Compound, System, Theory, Result
substitutional H at the Ru site 1.3 Å below the Al-terminated RuAl(100) surface, "H sits at the side of the vacancy, whose formation is included", rev-vdW-DF2, vertical offset of H above the highest atoms of the clean substrate -2.64 angstrom; off-site displacement of H 1.38 angstrom; minimum H–Ru interatomic distance 1.65 angstrom; H Bader charge -0.44 e; maximum host-atom displacement Δr_max 0.12 angstrom
subsurface interstitial H under the Cu(110) surface, "1.8 H atoms/nm², most stable site 2.15 to 4.3 Å deep", rev-vdW-DF2, vertical offset of H above the highest atoms of the clean substrate -3.71 angstrom; minimum H–Cu interatomic distance 1.83 angstrom; H Bader charge -0.21 e
atomic H on the Ni/Si-terminated NiSi(111) surface, "axes b < a < c, 1.3 H atoms/nm², most stable site", rev-vdW-DF2, vertical offset of H above the highest atoms of the clean substrate 1.49 angstrom; minimum H–Si interatomic distance 1.51 angstrom; H Bader charge -0.58 e
the transition state for diffusion of H into the stepped Mo(321) surface, "the most weakly bound atom of an adsorbed layer of 10.8 H atoms/nm² (6 per cell), with the others left on the surface, between its most stable site up to 2.15 Å deep and that 2.15 to 4.3 Å deep", rev-vdW-DF2, vertical offset of H above the highest atoms of the clean substrate -1.84 angstrom; minimum H–Mo interatomic distance 1.78 angstrom; nearest-neighbor H–H distance between this atom and the rest of the layer 3.11 angstrom; H Bader charge -0.46 e
subsurface interstitial H under the ferromagnetic Co(0001) surface, "2.1 H/nm², most stable site at depth ≤ 2.15 Å", rev-vdW-DF2, vertical offset of H above the highest atoms of the clean substrate -0.90 angstrom; minimum H–Co interatomic distance 1.75 angstrom; H Bader charge -0.23 e; change in the slab's magnetic moment -0.6 μB
saddle point for H migration into the Al/Ni-terminated (110) surface of NiAl, "H areal density 1.4 nm⁻², path endpoints: lowest-energy sites on the surface and up to 2.15 Å below it", rev-vdW-DF2, vertical offset of H above the highest atoms of the clean substrate -1.27 angstrom; minimum H–Ni interatomic distance 1.60 angstrom; minimum H–Al interatomic distance 1.82 angstrom; H Bader charge -0.53 e
transition state for diffusion of H into the Si-terminated MnP-type RhSi(011) surface, "axes b < a < c, 1.3 H atoms/nm², between its most stable site up to 2.15 Å deep and that 2.15 to 4.3 Å deep", rev-vdW-DF2, vertical offset of H above the highest atoms of the clean substrate -3.18 angstrom; minimum H–Rh interatomic distance 1.67 angstrom; minimum H–Si interatomic distance 1.73 angstrom; H Bader charge -0.30 e
H in place of one Si atom 1.4 Å below the Si-terminated NiSi2(111) surface, "H sits at the side of the vacancy, whose formation is included", rev-vdW-DF2, vertical offset of H above the highest atoms of the clean substrate -0.91 angstrom; off-site displacement of H 1.09 angstrom; minimum H–Ni interatomic distance 1.62 angstrom; minimum H–Si interatomic distance 1.71 angstrom; H Bader charge -0.34 e; maximum host-atom displacement Δr_max 0.19 angstrom